Computed values

formula	system	method	remark	molecular adsorption energy, E(surface + molecule) − E(surface) − E(molecule) [eV]
amorphous HfO2 with 6.7 OH per nm²	HfCl4 adsorbed on a full inhibitor layer of butanoic acid (bound by nPrCOOH + OH* → C4H7O2* + H2O; 5.0 per nm²), 1.19 nm² cell	rev-vdW-DF2//r2SCAN+rVV10	not checked against measurements; one patch of a glass that a learned potential made	-0.41
clean Ru(0001)	tricarbonyl(trimethylenemethane)ruthenium adsorbed on a full inhibitor layer of (3-aminopropyl)triethoxysilane (bound by APTES → SiC9H22NO3* + ½ H2; 1.3 per nm²), 1.57 nm² periodic slab model	optB88-vdW//r2SCAN+rVV10	not checked against measurements; it binds more strongly between the inhibitors	-0.74
Mo(110)-(2×1)-O (0.5 ML, threefold hollow sites)	HfCl4 adsorbed on a full inhibitor layer of (dimethylamino)trimethylsilane (bound by SiMe3(NMe2) → SiC3H9* + C2H6N*; 1.1 per nm²), 1.82 nm² periodic slab model	optB88-vdW//r2SCAN+rVV10	not checked against measurements	-1.28
clean Cu(111)	H2 adsorbed on a full inhibitor layer of butanoic acid (bound by nPrCOOH → C4H7O2* + ½ H2; 6.1 per nm²), 1.48 nm² periodic slab model	RPBE//r2SCAN+rVV10	r2SCAN+rVV10 missed its lab check on layers' densities and losses	0.46
amorphous Al2O3 with 7.2 OH/nm²	bis(acetylacetonato)dioxomolybdenum adsorbed on a full inhibitor layer of aniline (bound by aniline + OH* → C6H6N* + H2O; 4.5 per nm²), 1.11 nm² periodic slab model	HSE06-D3(BJ)//r2SCAN+rVV10	not checked against measurements; crowded by its periodic images; one patch of a glass that a learned potential made; the slab has a lower form	-0.91
bare W(110)	(diisopropylamino)silane adsorbed on a full inhibitor layer of aniline (bound by aniline → C6H6N* + ½ H2; 2.7 per nm²), 1.48 nm² cell	rev-vdW-DF2//r2SCAN+rVV10	not checked against measurements; the inhibitors move aside, over an unknown barrier	-1.50
bare TiN(100)	Mo(CO)6 adsorbed on a full inhibitor layer of 2,2,6,6-tetramethyl-3,5-heptanedione (enol) (bound by Hthd → C11H19O2* + ½ H2; 1.7 per nm²), 1.78 nm² cell	r2SCAN+rVV10	not checked against measurements; its electronic state is in doubt	-0.50
bare Pt(111)	tetrakis(dimethylamido)hafnium adsorbed on a full inhibitor layer of butanal (bound by butanal → C4H7O* + ½ H2; 5.4 per nm²), 1.67 nm² cell	r2SCAN+rVV10	not checked against measurements; the reference layer relaxed to a lower form	-0.63
OH- and H-passivated Si(100)-(2×1) with one of each on every dimer and the OH groups lined up on a single side of the row	HfCl4 adsorbed on a full inhibitor layer of (dimethylamino)trimethylsilane (bound by SiMe3(NMe2) + H* → SiC3H9* + C2H7N; 3.4 per nm²), 1.18 nm² periodic slab model	optB88-vdW//r2SCAN+rVV10	not checked against measurements	-0.43
amorphous InGaZnO4 with 6.9 OH per nm²	RuO4 adsorbed, 1.16 nm² cell	optB88-vdW//r2SCAN+rVV10	not checked against measurements; one patch of a glass that a learned potential made; the slab has a lower form	-0.82
methylated amorphous SiO2 (a model of SiOCH), with 2.8 Si-CH3 and 1.4 OH per nm², carrying the product of Mo(CO)6 → Mo(CO)5* + CO	H2 adsorbed, 1.45 nm² periodic slab model	ωB97M-V//r2SCAN+rVV10	not checked against measurements; one patch of a glass that a learned potential made; the slab may have a lower form	-0.11
amorphous Si3N4 with 4.3 NH2 and 4.3 NH per 100 Å² of surface	tetrakis(dimethylamido)hafnium adsorbed on a full inhibitor layer of octylphosphonic acid (bound by OctPO3H2 + NH2* → PC8H18O3* + NH3; 4.3 per nm²), 1.16 nm² periodic slab model	r2SCAN+rVV10	not checked against measurements; one patch of a glass that a learned potential made; the slab has a lower form	-0.62
theta-TaN(0001), NH-terminated, with NH filling all sites of the next N layer	MoF6 adsorbed, 0.89 nm² periodic slab model	RPBE//r2SCAN+rVV10	not checked against measurements; includes a rearrangement of the surface; its electronic state is in doubt	-0.59
a-WO3 surface (4.1 OH nm⁻²) representing the native oxide of tungsten	HfCl4 adsorbed on a full inhibitor layer of butylphosphonic acid (bound by BuPO3H2 + OH* → PC4H10O3* + H2O; 1.4 per nm²), 1.46 nm² periodic slab model	r2SCAN+rVV10	not checked against measurements; one patch of a glass that a learned potential made; the adsorbed precursor has a lower state, perhaps behind a barrier	-1.20
clean (001) surface of C54-type TiSi2	H2 adsorbed on a full inhibitor layer of bis(dimethylamino)dimethylsilane (bound by SiMe2(NMe2)2 → SiC4H12N* + C2H6N*; 1.3 per nm²), 1.57 nm² periodic slab model	rev-vdW-DF2//r2SCAN+rVV10	r2SCAN+rVV10 missed its lab check on layers' densities and losses; the slab has a lower form	-0.27
hydroxylated wurtzite ZnO(0001), with 5.6 bridging OH per nm²	MoF6 adsorbed, 1.08 nm² cell	ωB97M-V//r2SCAN+rVV10	not checked against measurements; includes a rearrangement of the surface; the polar slab has an unscreened field	-3.38
amorphous MoO3 with 4.1 OH per nm² (a model of molybdenum's native oxide)	tricarbonyl(trimethylenemethane)ruthenium adsorbed on a full inhibitor layer of pyridine (bound by pyridine → C5H4N* + H*; 2.0 per nm²), 1.46 nm² cell	HSE06-D3(BJ)//r2SCAN+rVV10	not checked against measurements; a structure isn't fully relaxed; one patch of a glass that a learned potential made	-0.95